When Sr4SbAsBr2 in I-4m2, #119 is calculated with SOGGA, the longitudinal wave velocity of the polycrystalline aggregate is 3.517 km s⁻¹, the transverse wave speed c_T in a polycrystalline solid is 2.063 km s⁻¹ and the Debye temperature (elastic) is 212.3 K.
When Ni4Cu in C2/m is calculated with PBEsol (remark: doubtful: it relaxed to a cell whose proportions differ from the given one's by over 8%), the longitudinal wave velocity of the polycrystalline aggregate is 6.038 km s⁻¹, the transverse wave speed c_T in a polycrystalline solid is 3.161 km s⁻¹ and the Debye temperature (elastic) is 480.2 K.
When TaPtAl in F-43m, #216 is calculated with r2SCAN, the longitudinal wave velocity of the polycrystalline aggregate is 5.027 km s⁻¹, the transverse wave speed c_T in a polycrystalline solid is 2.694 km s⁻¹ and the Debye temperature (elastic) is 339.8 K.
When RhAsTe in P213, #198 is calculated with PBEsol, the longitudinal wave velocity of the polycrystalline aggregate is 5.304 km s⁻¹, the transverse wave speed c_T in a polycrystalline solid is 3.047 km s⁻¹ and the Debye temperature (elastic) is 375.1 K.
We ran SevenNet-0 (machine-learned potential) on HfIrCoAl in I-4m2, #119 and found that its longitudinal wave velocity of the polycrystalline aggregate is 3.983 km s⁻¹, its transverse wave speed c_T in a polycrystalline solid is 0.865 km s⁻¹ and its Debye temperature (elastic) is 119.5 K.
We ran PBEsol on Ti2FeIr in P4/mmm, #123 and found that its longitudinal wave velocity of the polycrystalline aggregate is 5.601 km s⁻¹, its transverse wave speed c_T in a polycrystalline solid is 2.833 km s⁻¹ and its Debye temperature (elastic) is 396.3 K.
When RuIr3Co2 in P-1, #2 is calculated with PBEsol (remark: not the ground state), the longitudinal wave velocity of the polycrystalline aggregate is 5.712 km s⁻¹, the transverse wave speed c_T in a polycrystalline solid is 3.339 km s⁻¹ and the Debye temperature (elastic) is 470.9 K.
We ran HSE06 on Ca2Pt2SiGe in P21 and found that its longitudinal wave velocity of the polycrystalline aggregate is 3.824 km s⁻¹, its transverse wave speed c_T in a polycrystalline solid is 1.479 km s⁻¹ and its Debye temperature (elastic) is 178.3 K.
We ran HISS on NaPb4B3N6 in Im-3m, #229 and found that its longitudinal wave velocity of the polycrystalline aggregate is 4.361 km s⁻¹, its transverse wave speed c_T in a polycrystalline solid is 2.368 km s⁻¹ and its Debye temperature (elastic) is 316.8 K.
We ran MACE-MPA-0 (machine-learned potential) on Ba2ZnIn in I4/mmm, #139 and found that its longitudinal wave velocity of the polycrystalline aggregate is 3.073 km s⁻¹, its transverse wave speed c_T in a polycrystalline solid is 1.813 km s⁻¹ and its Debye temperature (elastic) is 179.7 K.
When NiIn2 in Fm-3m is calculated with SevenNet-l3i5 (machine-learned potential), the longitudinal wave velocity of the polycrystalline aggregate is 3.674 km s⁻¹, the transverse wave speed c_T in a polycrystalline solid is 1.678 km s⁻¹ and the Debye temperature (elastic) is 206.4 K.
We ran PBEsol on EuAgCuGe2 in F222 and found that its longitudinal wave velocity of the polycrystalline aggregate is 4.176 km s⁻¹, its transverse wave speed c_T in a polycrystalline solid is 2.303 km s⁻¹ and its Debye temperature (elastic) is 288.5 K.
When Sr2Ni5PdSn in Cm, #8 is calculated with PBEsol, the longitudinal wave velocity of the polycrystalline aggregate is 4.181 km s⁻¹, the transverse wave speed c_T in a polycrystalline solid is 1.929 km s⁻¹ and the Debye temperature (elastic) is 251.7 K.
We ran r2SCAN on BeZn3Te3S in R3m and found that its longitudinal wave velocity of the polycrystalline aggregate is 4.351 km s⁻¹, its transverse wave speed c_T in a polycrystalline solid is 2.434 km s⁻¹ and its Debye temperature (elastic) is 277.9 K.
When Be3ZnTe4 in P-43m is calculated with PET-MAD-S 1.6 (machine-learned potential), the longitudinal wave velocity of the polycrystalline aggregate is 4.361 km s⁻¹, the transverse wave speed c_T in a polycrystalline solid is 2.571 km s⁻¹ and the Debye temperature (elastic) is 293.6 K.
When Al3InAsSb3 in Cm, #8 is calculated with r2SCAN, the longitudinal wave velocity of the polycrystalline aggregate is 4.673 km s⁻¹, the transverse wave speed c_T in a polycrystalline solid is 2.651 km s⁻¹ and the Debye temperature (elastic) is 285.6 K.
When LiNbCoAl in F-43m, #216 is calculated with HSE06, the longitudinal wave velocity of the polycrystalline aggregate is 7.083 km s⁻¹, the transverse wave speed c_T in a polycrystalline solid is 4.188 km s⁻¹ and the Debye temperature (elastic) is 591.3 K.
We ran r2SCAN on B1 PuSe (remark: doubtful) and found that its longitudinal wave velocity of the polycrystalline aggregate is 3.298 km s⁻¹, its transverse wave speed c_T in a polycrystalline solid is 1.938 km s⁻¹ and its Debye temperature (elastic) is 215.4 K.
When Ba2CaRuO6 in Fm-3m, #225 is calculated with MACE-MPA-0 (machine-learned potential) (remark: not the ground state), the longitudinal wave velocity of the polycrystalline aggregate is 5.636 km s⁻¹, the transverse wave speed c_T in a polycrystalline solid is 3.072 km s⁻¹ and the Debye temperature (elastic) is 413.5 K.
We ran PET-OMat-S (machine-learned potential) on PdNi4S8 in F-43m, #216 and found that its longitudinal wave velocity of the polycrystalline aggregate is 5.090 km s⁻¹, its transverse wave speed c_T in a polycrystalline solid is 2.475 km s⁻¹ and its Debye temperature (elastic) is 321.9 K.
We ran HSE06 on MgPo in F-43m, #216 and found that its longitudinal wave velocity of the polycrystalline aggregate is 2.989 km s⁻¹, its transverse wave speed c_T in a polycrystalline solid is 1.466 km s⁻¹ and its Debye temperature (elastic) is 147.4 K.
When Ta2Ti3WMo10 in Pmmm, #47 is calculated with PBEsol, the longitudinal wave velocity of the polycrystalline aggregate is 5.673 km s⁻¹, the transverse wave speed c_T in a polycrystalline solid is 2.789 km s⁻¹ and the Debye temperature (elastic) is 373.6 K.
When Hg2AlGa3Se4 in Cm is calculated with r2SCAN, the longitudinal wave velocity of the polycrystalline aggregate is 2.458 km s⁻¹, the transverse wave speed c_T in a polycrystalline solid is 1.381 km s⁻¹ and the Debye temperature (elastic) is 151.1 K.
When BeZn3Se2S2 in Cmm2, #35 is calculated with PBEsol, the longitudinal wave velocity of the polycrystalline aggregate is 5.190 km s⁻¹, the transverse wave speed c_T in a polycrystalline solid is 2.816 km s⁻¹ and the Debye temperature (elastic) is 348.6 K.
When Ti2Co3Ir2Pt in C2/m, #12 is calculated with PBEsol, the longitudinal wave velocity of the polycrystalline aggregate is 5.923 km s⁻¹, the transverse wave speed c_T in a polycrystalline solid is 3.387 km s⁻¹ and the Debye temperature (elastic) is 478.5 K.
We ran PBEsol on ZrTi3B2 in Cm, #8 and found that its longitudinal wave velocity of the polycrystalline aggregate is 7.175 km s⁻¹, its transverse wave speed c_T in a polycrystalline solid is 4.137 km s⁻¹ and its Debye temperature (elastic) is 572.6 K.
When Fe4Co4PtNi in Amm2, #38 is calculated with PBEsol, the longitudinal wave velocity of the polycrystalline aggregate is 5.530 km s⁻¹, the transverse wave speed c_T in a polycrystalline solid is 2.888 km s⁻¹ and the Debye temperature (elastic) is 429.1 K.
We ran PBEsol on NiSbO2 in C2221, #20 and found that its longitudinal wave velocity of the polycrystalline aggregate is 4.456 km s⁻¹, its transverse wave speed c_T in a polycrystalline solid is 2.297 km s⁻¹ and its Debye temperature (elastic) is 323.2 K.
When Mg2CdHgTeSe3 in P1 is calculated with PBEsol, the longitudinal wave velocity of the polycrystalline aggregate is 3.524 km s⁻¹, the transverse wave speed c_T in a polycrystalline solid is 1.645 km s⁻¹ and the Debye temperature (elastic) is 179.8 K.
When MnRhCoSi in F-43m is calculated with MACE-MPA-0 (machine-learned potential), the longitudinal wave velocity of the polycrystalline aggregate is 6.034 km s⁻¹, the transverse wave speed c_T in a polycrystalline solid is 2.903 km s⁻¹ and the Debye temperature (elastic) is 419.9 K.
We ran PBEsol on TiMnIrGe in F-43m, #216 and found that its longitudinal wave velocity of the polycrystalline aggregate is 5.768 km s⁻¹, its transverse wave speed c_T in a polycrystalline solid is 3.042 km s⁻¹ and its Debye temperature (elastic) is 429.6 K.
We ran MACE-MPA-0 (machine-learned potential) on Al4Ga3B3P8As2 in Cm, #8 and found that its longitudinal wave velocity of the polycrystalline aggregate is 6.432 km s⁻¹, its transverse wave speed c_T in a polycrystalline solid is 3.447 km s⁻¹ and its Debye temperature (elastic) is 434.3 K.